First-principles data

r²SCAN run on BaMg4GeSi2 (P4/mmm) finished: electronic DOS in a window of about ±0.4 eV centered on the Fermi energy = 0.141 states/eV per atom
r²SCAN run on Sc3GaO (P63/mmc), Al substituting for Ga (AlGa), on 1 of 6 sublattice sites finished: electronic DOS in a window of about ±0.4 eV centered on the Fermi energy = 0.772 states/eV per atom
OFR2 run on Ta5VSn2 (P-4m2), Mo substituting for vanadium (Mo_V), on 1 of 4 sublattice sites finished: electronic DOS in a window of about ±0.4 eV centered on the Fermi energy = 1.019 states/eV per atom
TM run on ZrIn2Al (I4/mmm), Ga substituting for Al, 1 in 9 finished: electronic DOS in a window of about ±0.4 eV centered on the Fermi energy = 0.345 states/eV per atom